[HSE06 hybrid DFT] Mg2Cd5Te7 (R3m), (0001)-plane biaxial strain: +2.25%: out-of-plane strain normal to (0001) = -1.710 %
[r2SCAN meta-GGA] Co2NiCu (P4mm): electronic DOS in a window of about ±0.2 eV centered on the Fermi energy = 0.580 states/eV per atom, mean magnitude of the group velocity on the Fermi surface = 4.545 10⁵ m/s, near-EF spin polarization = -52.29 %, maximum site-projected spin moment = 1.946 μB, element-resolved orbital moment for the most magnetic element = 0.078 μB
[vdW-DF2] Rh2Ni (P-3m1): electronic DOS in a window of about ±0.2 eV centered on the Fermi energy = 1.669 states/eV per atom, mean magnitude of the group velocity on the Fermi surface = 3.356 10⁵ m/s, near-EF spin polarization = -10.54 %, maximum site-projected spin moment = 0.286 μB
[EAM (force field)] Mo3Ni2AgAl15 (Cm) (remark: doubtful: it relaxed to a cell whose proportions differ from the given one's by over 8%): Hill-averaged shear modulus GH = 27.54 GPa, E_Hill = 74.16 GPa, νH = 0.347, longitudinal wave speed cL in a polycrystal = 5.130 km/s, S-wave velocity of the polycrystalline material = 2.485 km/s, elastic Debye temperature θD = 328.1 K
[DFT (PBEsol)] Ta2WGe2 (P4/mbm), -3% biaxial strain in the (001) plane: V/N = 15 Å^3/atom
[DFT (PBEsol)] Ga2AlAs2P (Imm2): enthalpy of formation = -0.4 eV per atom
[HSE06 hybrid DFT] Ag2CaSiS4 (Pmn21), -1.5% biaxial strain in the (001) plane: computed VBM–CBM gap = 3.0 eV
[DD-r2SCANH] Li2Ta2SeS3 (P3m1): computed VBM–CBM gap = 1.2 eV
[DFT (PBEsol)] CrCu2 (Pnma) (remark: not the ground state; doubtful): softest optical mode frequency at q = 0 (negative if unstable) = -80.85 1/cm
[rMGGAC] Te2Se (R3m), (0001) biaxial strain, ε∥ = +2.4%, ε⊥ = 0: computed VBM–CBM gap = 0.7 eV
[DFT (PBEsol)] Cs2HgSe2 (C2/m): enthalpy of formation = -0.8 eV per atom
[DFT (PBEsol)] BeMg3Te4 (P-4m2): enthalpy of formation = -0.7 eV per atom